DFT results

1. FeMn3Ti2 (space group P63/mmc): r2SCAN magnetization M 0.00 Bohr magnetons per atom